Calculated properties

We ran harmonic transition-state theory on r2SCAN+rVV10//rev-vdW-DF2 on the reaction Ru(CO)5* + O* → Ru(CO)4* + CO2* on Ru(0001) (remark: the same calculation in rev-vdW-DF2 missed its lab check on barriers; a ligand is bound by another atom than usual; the barrier may be far too high, as the path may not begin at the reactant's lowest pose; the path's real top is probably higher; only an estimate, as no saddle converged) and found that its 200 °C forward rate constant per site at unit coverages, log10(k/s⁻¹) is -6.1, its 300 °C forward rate constant per site at unit coverages, log10(k/s⁻¹) is -2.9, its 400 °C forward rate constant per site at unit coverages, log10(k/s⁻¹) is -0.7 and its log10 of the backward rate constant in site⁻¹ s⁻¹ at 300 °C and unit coverages is 8.5. When the reaction HCHO* → CH2* + O* on Ir(111) precovered with 2.9 CH2CHCH2 per nm² (1.03 nm² cell) is calculated with harmonic transition-state theory on RPBE//rev-vdW-DF2, the log10 k_fwd (s⁻¹) at 200 °C is 1.9, the log10 k_fwd (s⁻¹) at 300 °C is 3.9, the log10 k_fwd (s⁻¹) at 400 °C is 5.2 and the log10 of the backward rate constant in site⁻¹ s⁻¹ at 300 °C and unit coverages is 1.7. When the reaction CH3CH(CH3)OH* → CH3CH(CH2)OH* + H* on Rh(111) precovered with 1.9 (MeCp) per nm² (1.57 nm² cell) is calculated with harmonic transition-state theory on RPBE//rev-vdW-DF2 (remark: may be too fast, as any rise to the separated fragments isn't counted; the reactant is unbound in this method, so this means little), the log10 k_fwd (s⁻¹) at 200 °C is 0.6, the log10 k_fwd (s⁻¹) at 300 °C is 2.7 and the log10 k_fwd (s⁻¹) at 400 °C is 4.1. When CH3CH(CH3)NCHCH3* dissociating to CH3CH(CH3)NCCH3* + H* on Al/Cu-terminated θ-CuAl2(101) is calculated with harmonic transition-state theory on rev-vdW-DF2 (remark: this method missed its lab check on barriers), the log10 k_fwd (s⁻¹) at 200 °C is 6.1, the log10 k_fwd (s⁻¹) at 300 °C is 7.4, the log10 k_fwd (s⁻¹) at 400 °C is 8.3, the log10 of the backward rate constant in site⁻¹ s⁻¹ at 300 °C and unit coverages is 6.5 and the log10 of the fraction of gas-phase collisions with the surface that lead to reaction at 300 °C is -0.5. We ran harmonic transition-state theory on rev-vdW-DF2 on MoF6* → MoF5* + F* on Mo(321) already carrying 16.2 × 10¹⁴ B adatoms/cm² (slab cell with a surface area of 1.11 nm²) (remark: this method missed its lab check on clean surfaces' barriers; the surface itself rearranges; the search may have missed a lower arrangement of the layer; DFT didn't follow the whole path; may be too fast, as any rise to the separated fragments isn't counted) and found that its log10 k_fwd (s⁻¹) at 200 °C is 1.2, its log10 k_fwd (s⁻¹) at 300 °C is 3.1, its log10 k_fwd (s⁻¹) at 400 °C is 4.4 and its log10 of the fraction of gas-phase collisions with the surface that lead to reaction at 300 °C is 0.0. When SiH2I2* → SiH2I* + I* on the Si-terminated tetragonal MoSi2(112) surface with 1.8 C6H6/nm² preadsorbed (slab cell with a surface area of 1.65 nm²) is calculated with harmonic transition-state theory on optB88-vdW//rev-vdW-DF2 (remark: the same calculation in rev-vdW-DF2 missed its lab check on clean surfaces' barriers), the log10 k_fwd (s⁻¹) at 200 °C is 8.4, the log10 k_fwd (s⁻¹) at 300 °C is 9.1, the log10 k_fwd (s⁻¹) at 400 °C is 9.6 and the log10 of the unblocked reaction probability per gas-surface encounter at 300 °C (no blocking by the layer) is -0.6. When the reaction Si3H8* → SiH3SiH2SiH2* + H* on Si-terminated PtSi(011) (axes b < a < c) precovered with 3.8 CH2CHCH2 per nm² (slab cell with a surface area of 1.58 nm²) is calculated with harmonic transition-state theory on rev-vdW-DF2 (remark: this method missed its lab check on clean surfaces' barriers; the saddle has no imaginary mode on a rigid slab), the log10 k_fwd (s⁻¹) at 200 °C is 3.6, the log10 k_fwd (s⁻¹) at 300 °C is 4.9, the log10 k_fwd (s⁻¹) at 400 °C is 5.7, the log10 of the backward rate constant in site⁻¹ s⁻¹ at 300 °C and unit coverages is 1.6 and the log10 of the unblocked reaction probability per gas-surface encounter at 300 °C (no blocking by the layer) is -7.9. When the HfF2(a) + H(a) → HfF(a) + HF(a) step on the Si termination of HfSi(210) (axis lengths b < c < a) is calculated with harmonic transition-state theory on RPBE//rev-vdW-DF2, the 200 °C forward rate constant per site at unit coverages, log10(k/s⁻¹) is -9.4, the 300 °C forward rate constant per site at unit coverages, log10(k/s⁻¹) is -5.2, the 400 °C forward rate constant per site at unit coverages, log10(k/s⁻¹) is -2.3 and the log10 of the backward rate constant in site⁻¹ s⁻¹ at 300 °C and unit coverages is 10.6.